Simulation summary

| Formula | Symmetry | Theory | Polycrystalline shear wave velocity [km/s] | Elastic Debye temperature θD [K] |
|---|---|---|---|---|
| La2ZnCd2Ga2 | Cm | SevenNet-0 (machine-learned potential) | 1.381 | 161.3 |
| LaScV2O8 | I-4m2 | DFT-PBEsol | 3.121 | 441.3 |
| ZnHgGe2P2As2 | P1 | MACE-MPA-0 (machine-learned potential) | 2.116 | 248.1 |
| K3NaH4S4 | P1 | PET-OMAD-S (machine-learned potential) | 1.407 | 155.8 |
| FeCoPd4Ni5 | Cm | EAM (force field) | 2.198 | 316.4 |
| W2IrRh3Al2 | I4mm | DFT-r2SCAN | 3.420 | 469.7 |
| YBiO4 | C2/c | DFT-PBEsol | 2.769 | 391.7 |
| Si3Ge2C | Cmc21 | PET-MAD-S 1.6 (machine-learned potential) | 4.366 | 562.1 |
| Fe8Co6MnNi | Fmmm | MEAM (force field) | 3.057 | 450.1 |
| ordered Hf0.5Zr1.5Al | P-3m1 | PET-OMAD-S (machine-learned potential) | 2.713 | 332.7 |
| MgHgTeSe | Pm | PET-OMAD-S (machine-learned potential) | 1.410 | 151.3 |
| NiAgCu4 | P-3m1 | DFT-PBEsol | 2.449 | 356.1 |